Simulation summary

| crystal | space group | theory | plasma frequency [eV] | rms Fermi velocity [×10⁵ m/s] | resistivity times mean free path [×10⁻¹⁶ Ω m²] | lowest plasma frequency [eV] | highest plasma frequency [eV] | resistivity times mean free path along best axis [×10⁻¹⁶ Ω m²] |
|---|---|---|---|---|---|---|---|---|
| TaNb2Se2S4 | P3m1 | r2SCAN+rVV10 | 1.84 | 2.42 | 40.9 | 1.16 | 2.09 | 32.1 |